Calculated properties

| Crystal | Symmetry | Theory | K0 [GPa] |
|---|---|---|---|
| barium calcium tin antimonide Ba3CaSn2Sb4 | #5 | PET-MAD-S 1.6 (machine-learned potential) | 32 |
| palladium iron telluride PdFeTe2 | #164 | PET-OMat-S (machine-learned potential) | 112 |
| magnesium cadmium mercury selenide Mg2CdHgSe4 | #121 | BEEF-vdW | 42 |
| In7GaTe4Se4 | Pm | HSE06+D3(BJ) | 31 |